Simulation summary

crystal & case & theory & remark & bond length Cl-Ir (to the surface) [Å] & height above the adsorbate-free surface's top heavy atom [Å] \\
\hline
Ir(111)-(2×2)-O (θ = 1/4, fcc sites) & Cl atom (bonded to Ir of the surface) of reacted NbCl5 (split into Cl4Nb (on Ir and O) and Cl (on Ir)), surface coverage 0.98 nm⁻² & r²SCAN+rVV10 & other products may be lower & 2.29 & 1.1 \\